Simulation summary

| crystal | system | functional | remark | ⁶⁷Zn NMR quadrupolar coupling parameter C_Q [MHz] |
|---|---|---|---|---|
| a-InZnO (In:Zn = 1:5) | Zn atom (bonded to 3 O; to 4 O without the defect; 2.24 Å from the defect) at an O vacancy (charge +2; the missing O was bonded to 4 Zn; nearest metals Zn at 2.2 Å, Zn at 2.2 Å, Zn at 2.3 Å, Zn at 2.6 Å and In at 2.9 Å) | LAK on r2SCAN geometries | such values missed their lab check; a learned potential made the glass | 45.8 |
| a-GaZnO (Ga:Zn = 1:5) | Zn atom (bonded to 4 O at 1.91 to 2.16 Å), defect-free quenched configuration #3 | r2SCAN with semicore states | such values missed their lab check; a learned potential made the glass | 21.3 |